{"compound": "non-crystalline Ga-Zn oxide of metal composition Ga:Zn = 5:1", "system": "Ga atom (bonded to 4 O at 1.84 to 1.96 Å), melt-quench model no. 4, without defects", "method": "HSE06 on r2SCAN geometries", "remark": "such values missed their lab check; a learned potential made the glass", "⁷¹Ga NMR quadrupolar coupling parameter C_Q [MHz]": 31.6}